{"compound": "a free-standing (-111) film of 6 cation layers cut from monoclinic (P21/c) Hf0.5Zr0.5O2", "system": "Hf and Zr in alternate planes, bare, doped with 1 Sr for Hf and 1 O vacancy per 44 Å² cell, dopants in the outermost cation layer", "method": "r2SCAN on r2SCAN+rVV10 geometries", "remark": "the same calculation in r2SCAN+rVV10 missed its lab check", "segregation energy from the film's middle (negative if favorable) [eV per Sr]": -2.503}